According to r2SCAN meta-GGA, Mn3Re3Cd2Ge4 (space group Cmmm) (remark: doubtful: the cell and its end members may not have kept one structure) has a ΔE_mix vs. P6/mmm Mn3CdGe2 and P6/mmm Re3CdGe2 of -41.03 meV/atom.
According to DFT (PBEsol), Mn2ReCdGe2 (space group Cccm) has a ΔE_mix vs. P6/mmm Mn3CdGe2 and P6/mmm Re3CdGe2 of 8.668 meV/atom, a Poisson's ratio (Hill) of 0.276, an aggregate compressional wave velocity VP of 4.853 km/s, a polycrystalline transverse sound velocity of 2.701 km/s and a Debye temperature from elastic wave velocities of 352.8 K.